r2SCAN meta-GGA gives the (11$\bar{2}$0) BaSrPt surface (P3m1) (6.6 Å thick layer) a DOS within ~0.2 eV of E$_{F}$ of 0.396 states/eV per atom.